First-principles data

aluminum antimonide, interstitial C / r2SCAN+rVV10 with HSE06 band edges (remark: a lower state may be missing; spin-orbit coupling matters here, and is left out; a charge may not be stable) / transition level above valence band (0/-1) 1.07 eV / transition level below conduction band (0/-1) 0.68 eV / transition level above valence band (-1/-2) 1.22 eV / transition level below conduction band (-1/-2) 0.54 eV
zinc-blende Ge0.5Si0.5 [F-43m, #216], Sr at the Ge position / G0W0 from r2SCAN + r2SCAN relaxation energies (remark: a charge may not be stable; not converged with the cell's size; not checked against measurements) / transition level above valence band (-1/-2) 0.98 eV
substitutional Zr at the N site in a freestanding β-ZrNCl monolayer / r2SCAN+rVV10 (remark: the carrier is lower when delocalised; an unsure charge correction; such values missed their lab check) / transition level above valence band (-1/-2) 3.00 eV / transition level below conduction band (-1/-2) -0.81 eV / transition level relative to the vacuum level (-1/-2) -3.94 eV
adjacent V_Mo + H_ads pair (substitutional vanadium plus adatom) in freestanding 1L-MoTe2 (2H) / r2SCAN+rVV10 (remark: the same atoms are lower as another defect; such values missed their lab check) / transition level above valence band (+1/0) -0.18 eV / transition level below conduction band (+1/0) 1.35 eV / transition level relative to the vacuum level (+1/0) -5.25 eV / transition level above valence band (0/-1) 1.28 eV / transition level below conduction band (0/-1) -0.10 eV / transition level relative to the vacuum level (0/-1) -3.80 eV
CuAu-ordered Ga0.5Al0.5As, interstitial Ta, chemically ordered alloy / r2SCAN with HSE06 band edges (remark: a lower state may be missing; spin-orbit coupling matters here, and is left out; less sure for a partly filled d or f shell) / transition level above valence band (+2/+1) 0.85 eV / transition level below conduction band (+2/+1) 0.99 eV / transition level above valence band (+1/0) 1.27 eV / transition level below conduction band (+1/0) 0.58 eV
zinc-blende boron phosphide, interstitial Ta / r2SCAN with HSE06 band edges (remark: a lower state may be missing; spin-orbit coupling matters here, and is left out; less sure for a partly filled d or f shell) / transition level above valence band (+1/0) 1.22 eV / transition level below conduction band (+1/0) 0.74 eV / transition level above valence band (0/-1) 1.58 eV / transition level below conduction band (0/-1) 0.38 eV
molybdenite (molybdenum disulfide) [P63/mmc, #194], Fe at the Mo position / DD-RSH-CAM (remark: less sure for a partly filled d or f shell; this method missed its lab check) / transition level above valence band (0/-1) 0.48 eV / transition level below conduction band (0/-1) 0.98 eV / transition level above valence band (-1/-2) 1.03 eV / transition level below conduction band (-1/-2) 0.44 eV
single N-for-O substitution in an amorphous oxide with cation composition In:Ga:Zn = 1:1:2, O site originally coordinated by Ga (1.83 Å) and three Zn (1.95, 1.97 and 2.05 Å) / HSE06 hybrid DFT (remark: a learned potential made the glass; not checked against measurements, and a related check on crystals missed; one site in one model) / transition level above valence band (+1/-1) 1.16 eV
3C-SiC [F-43m], O on C's site next to a vacancy of C, in its lowest form at each charge / r2SCAN meta-GGA (remark: not checked against measurements) / transition level above valence band (+1/0) 1.41 eV / pressure coefficient of the transition level's height above the valence band (+1/0) 5 meV/GPa / pressure coefficient of the transition level's depth below the conduction band (+1/0) -8 meV/GPa
indium phosphide, In vacancy, net spin moment: 2 μB for charge -1, 1 μB for charge -2 / DD-r2SCAN (remark: the same atoms are lower as another defect; the spin is unsure) / transition level above valence band (-1/-2) 0.72 eV / transition level below conduction band (-1/-2) 0.76 eV
silicon, substitutional Ag atom paired with interstitial H, net spin moment: 2 μB for charge 0, 1 μB for charge -1 / r2SCAN meta-GGA (remark: the spin is unsure; this method missed its lab check) / transition level above valence band (0/-1) 0.56 eV / transition level below conduction band (0/-1) 0.22 eV
β-silicon nitride, Bi at the Si position, spin-polarized, total moment 1 μB at charge state 0 and 0 μB at charge state -1, not the lowest-energy structure but a metastable one at charge state -1 / HSE06 hybrid DFT (remark: one charge is never the lowest (negative U)) / transition level above valence band (0/-1) 2.75 eV / transition level below conduction band (0/-1) 3.01 eV